Relaxed structures from a DFT study of Be on Ga's site next to interstitial Li in GaAs (F-43m)

They can include metastable forms, forms that only their symmetry keeps from distorting, and reference structures, such as a clean host or a free molecule. Many lattices were held, and may come from another functional. Learned potentials proposed many of the starting structures, and made any amorphous part.

A supercell with the defect (108 As, 1 Be, 107 Ga and 1 Li atoms), relaxed in r2SCAN:
217
Lattice="0 0 -17.0037 17.0042 0 0 0 -17.0043 0" pbc="T T T"
Ga 8.505 -14.173 -17.002
Ga 5.669 -11.336 -17.001
Ga 2.831 -8.499 -17.002
As 1.417 -15.587 -15.587
As 7.085 -15.587 -15.587
As 12.752 -15.592 -15.591
As 4.251 -12.753 -15.586
As 15.587 -12.753 -15.588
As 9.921 -12.749 -15.588
As 1.417 -9.918 -15.587
As 7.087 -9.917 -15.588
As 12.753 -9.917 -15.589
As 4.255 -7.083 -15.589
As 9.92 -7.084 -15.589
As 15.585 -7.084 -15.589
As 1.412 -4.252 -15.592
As 7.087 -4.251 -15.589
As 12.753 -4.251 -15.59
As 4.251 -1.417 -15.588
As 9.92 -1.419 -15.588
As 15.586 -1.418 -15.589
Ga 8.505 -17.002 -14.172
Ga 0 -14.17 -14.17
Ga 5.669 -14.17 -14.169
Ga 11.337 -14.175 -14.173
Ga 2.834 -11.335 -14.17
Ga 8.503 -11.334 -14.169
Ga 14.17 -11.335 -14.173
Ga 0.002 -8.499 -14.173
Ga 5.671 -8.502 -14.169
Ga 11.338 -8.5 -14.172
Ga 2.83 -5.667 -14.174
Ga 8.505 -5.667 -14.172
Ga 14.169 -5.665 -14.171
Ga -0.001 -2.835 -14.171
Ga 5.67 -2.835 -14.173
Ga 11.34 -2.836 -14.171
Ga 2.834 0 -14.17
Ga 14.17 -0.001 -14.171
As 4.251 -15.586 -12.753
As 15.587 -15.588 -12.753
As 1.418 -12.753 -12.753
As 7.087 -12.753 -12.752
As 12.754 -12.756 -12.756
As 4.252 -9.918 -12.752
As 9.919 -9.913 -12.75
As 15.592 -9.92 -12.758
As 7.091 -7.085 -12.751
As 12.751 -7.083 -12.752
As 9.921 -4.253 -12.751
As 15.587 -4.251 -12.752
As 4.248 -4.25 -12.756
As 1.416 -1.417 -12.753
As 7.085 -1.413 -12.757
As 12.753 -1.418 -12.752
As 9.921 -15.589 -12.749
As 1.415 -7.083 -12.749
Ga 5.669 -17.002 -11.335
Ga 2.834 -14.17 -11.335
Ga 8.503 -14.17 -11.333
Ga 14.17 -14.174 -11.334
Ga 0.003 -11.336 -11.335
Ga 5.667 -11.338 -11.337
Ga 11.327 -11.346 -11.345
Ga 2.835 -8.502 -11.334
Ga 8.505 -8.499 -11.323
Ga 14.189 -8.489 -11.348
Ga 5.659 -5.677 -11.345
Ga 11.342 -5.662 -11.326
Ga 16.997 -5.668 -11.328
Ga 2.831 -2.835 -11.335
Ga 8.516 -2.816 -11.348
Ga 14.171 -2.833 -11.334
Ga -0.001 -0.001 -11.334
Ga 11.337 -0.008 -11.327
As 1.417 -15.587 -9.919
As 7.087 -15.588 -9.917
As 12.754 -15.589 -9.917
As 4.252 -12.753 -9.917
As 9.919 -12.751 -9.913
As 15.591 -12.757 -9.92
As 1.416 -9.917 -9.917
As 7.085 -9.919 -9.919
As 12.793 -9.949 -9.949
As 4.253 -7.085 -9.913
As 9.924 -7.08 -9.896
As 15.577 -7.079 -9.905
As 1.415 -4.251 -9.917
As 7.055 -4.211 -9.949
As 12.756 -4.248 -9.915
As 4.247 -1.413 -9.92
As 9.926 -1.428 -9.904
As 15.587 -1.417 -9.917
Ga 2.832 -17.002 -8.499
Ga 0.002 -14.173 -8.499
Ga 5.671 -14.17 -8.501
Ga 11.338 -14.173 -8.499
Ga 2.835 -11.334 -8.501
Ga 8.505 -11.324 -8.499
Ga 14.189 -11.349 -8.488
Ga 5.681 -8.499 -8.499
Ga 11.447 -8.534 -8.533
Ga 17.001 -8.501 -8.5
Ga 2.832 -5.667 -8.499
Ga 14.138 -5.677 -8.474
Ga 8.472 -5.556 -8.532
Ga 11.327 -2.868 -8.472
Ga 5.656 -2.816 -8.488
Ga 16.998 -2.838 -8.497
Ga 8.504 -0.005 -8.5
Ga 14.166 -0.006 -8.496
As 4.255 -15.589 -7.083
As 9.92 -15.589 -7.084
As 15.585 -15.589 -7.084
As 7.091 -12.751 -7.085
As 12.751 -12.752 -7.083
As 1.415 -12.749 -7.083
As 4.254 -9.913 -7.085
As 9.925 -9.897 -7.08
As 15.577 -9.905 -7.079
As 1.415 -7.084 -7.084
As 7.108 -7.08 -7.08
As 4.252 -4.253 -7.083
As 15.578 -4.252 -7.083
As 1.416 -1.419 -7.084
As 7.1 -1.429 -7.079
As 12.752 -1.426 -7.083
Li 9.999 -7.007 -7.005
As 12.68 -7.003 -7.005
As 10.005 -4.326 -7
Ga 2.83 -14.175 -5.667
Ga 8.505 -14.173 -5.666
Ga 14.169 -14.172 -5.664
Ga 5.659 -11.346 -5.677
Ga 11.343 -11.327 -5.662
Ga 16.997 -11.328 -5.668
Ga 2.832 -8.5 -5.667
Ga 14.138 -8.475 -5.679
Ga 5.678 -5.663 -5.662
Ga 16.996 -5.668 -5.668
Ga 8.532 -2.868 -5.677
Ga 2.833 -2.836 -5.665
Ga 5.677 -0.008 -5.667
Ga 11.337 -0.009 -5.667
Ga 16.995 -0.01 -5.665
Ga 8.471 -8.534 -5.558
Be 11.393 -5.62 -5.611
Ga 14.138 -2.867 -5.647
As 1.413 -15.592 -4.252
As 7.087 -15.589 -4.251
As 12.753 -15.591 -4.251
As 9.921 -12.752 -4.253
As 15.586 -12.752 -4.251
As 1.415 -9.917 -4.251
As 4.252 -7.083 -4.253
As 15.577 -7.082 -4.253
As 10 -7.003 -4.324
As 1.414 -4.251 -4.252
As 12.681 -4.321 -4.323
As 4.252 -1.418 -4.251
As 9.921 -1.426 -4.252
As 15.575 -1.429 -4.255
As 4.248 -12.756 -4.25
As 7.055 -9.949 -4.211
As 12.755 -9.914 -4.249
As 7.089 -4.248 -4.249
Ga 11.325 -8.475 -2.866
Ga 8.53 -5.678 -2.866
Ga 14.137 -5.646 -2.867
Ga 11.357 -2.867 -2.866
Ga -0.001 -14.172 -2.835
Ga 5.67 -14.174 -2.834
Ga 11.34 -14.172 -2.835
Ga 2.831 -11.335 -2.835
Ga 8.516 -11.349 -2.815
Ga 14.171 -11.334 -2.833
Ga 5.656 -8.489 -2.815
Ga 16.998 -8.497 -2.839
Ga 2.833 -5.665 -2.835
Ga 5.67 -2.834 -2.833
Ga 16.998 -2.834 -2.834
Ga 2.833 -0.002 -2.835
Ga 8.508 -0.007 -2.838
Ga 14.17 -0.007 -2.834
As 4.251 -15.588 -1.417
As 9.92 -15.589 -1.419
As 15.586 -15.589 -1.419
As 1.416 -12.753 -1.418
As 7.085 -12.757 -1.413
As 12.753 -12.752 -1.418
As 4.247 -9.92 -1.413
As 9.925 -9.905 -1.427
As 15.587 -9.917 -1.418
As 1.415 -7.084 -1.419
As 7.099 -7.079 -1.428
As 12.751 -7.082 -1.427
As 4.252 -4.251 -1.418
As 9.921 -4.252 -1.426
As 15.575 -4.254 -1.429
As 1.416 -1.418 -1.419
As 7.087 -1.417 -1.417
As 12.749 -1.429 -1.43
Ga 2.834 -14.17 0
Ga 14.17 -14.172 -0.001
Ga -0.001 -11.335 -0.001
Ga 11.337 -11.328 -0.007
Ga 8.504 -8.501 -0.004
Ga 14.165 -8.497 -0.007
Ga 5.676 -5.668 -0.007
Ga 11.336 -5.668 -0.008
Ga 16.995 -5.666 -0.01
Ga 2.833 -2.835 -0.001
Ga 8.508 -2.838 -0.006
Ga 14.17 -2.834 -0.007
Ga 0 -0.001 -0.001
Ga 5.67 -0.001 -0.001
Ga 11.339 -0.01 -0.009
